Within DFT-PBEsol, RuMn2Al3 (P4/mmm) is found to have a density of states within about 0.2 eV of the Fermi energy of 0.742 states/eV per atom, a spin polarization P close to the Fermi level of -62.91 %, a largest local magnetic moment (spin contribution) of 2.060 Bohr magnetons, a MCA energy (positive for easy-axis anisotropy) of 0.060 meV atom⁻¹, a MAE per unit volume (positive for easy-axis anisotropy) of 0.745 MJ/m³ and a M_orb for the most magnetic atomic species of 0.044 Bohr magnetons.

Within DFT-PBEsol, Co3Mn2Ru2Ni (P-4m2) is found to have a density of states within about 0.2 eV of the Fermi energy of 1.201 states/eV per atom, a spin polarization P close to the Fermi level of 37.02 %, a largest local magnetic moment (spin contribution) of 2.100 Bohr magnetons, a MCA energy (positive for easy-axis anisotropy) of 0.109 meV atom⁻¹, a MAE per unit volume (positive for easy-axis anisotropy) of 1.564 MJ/m³ and a M_orb for the most magnetic atomic species of 0.025 Bohr magnetons.

Within optB86b-vdW, TaSe2 (Fmm2) (-2% biaxial strain in the (010) plane) is found to have a density of states within about 0.2 eV of the Fermi energy of 0.809 states/eV per atom and an avg. Fermi velocity vF of 2.635 10⁵ m/s.

Within r²SCAN+rVV10, Hf4Ru3Zn (P4/mmm) is found to have a density of states within about 0.2 eV of the Fermi energy of 0.220 states/eV per atom.